Calculated properties

transition-state theory on optB88-vdW//r2SCAN+rVV10 (no better than guessing on published processes) run on pristine Mo(110) compared to a-SiO₂ with a surface OH density of 4.1 per nm², initial uptake of Mo(C6H6)2 after the inhibitor acetic acid (100 Pa; a layer with a one-molecule gap in each cell wherever it stays), precursor pressure of 10 Pa (remark: r2SCAN+rVV10 missed its lab check on sticking probabilities; first steps on ideal surfaces, not a film's selectivity; one patch of a glass that a learned potential made; the slab has a lower form; this approach missed its lab check on selectivity; uptake on SiO2 is rough) finished: log10(R_Mo(110)/R_SiO₂) for uptake at 150 °C = 14.5